Simulation summary

1. low-density a-InGaZnO$_{4}$ model with ρ = 5.53 g·cm⁻³, O atom (bonded to 2 Ga and 1 Zn; 3.72 Å from the defect) at an O vacancy (charge +2; the missing O was bonded to 1 In, 1 Ga and 1 Zn; nearest metals Ga at 2.0 Å, Zn at 2.1 Å, In at 2.3 Å, Ga at 2.6 Å and Ga at 3.3 Å): DFT (r2SCAN) (remark: not checked against measurements; a learned potential made the glass; includes a lasting rearrangement of the glass; without the cell's charged background, about 0.2 eV higher per unit of positive charge; with the core hole its sign may differ) initial-state O 1s core-level shift (CLS) from the mean O binding energy in the defect-free film -0.24 eV, initial-state oxygen 1s core-electron binding energy minus that of the same atom without the defect 0.12 eV
2. quartz (SiO$_{2}$) (space group P3$_{2}$21), substitutional C impurity at the O site, charge +2, atom: O with 1 C at 1.28 Å and 1 Si at 1.79 Å, 1.2 Å from the defect: PBEsol ΔSCF on r2SCAN geometries (remark: such values missed their lab check; less sure, as charge may have moved towards the hole) change in oxygen 1s binding energy from its perfect-crystal value 3.75 eV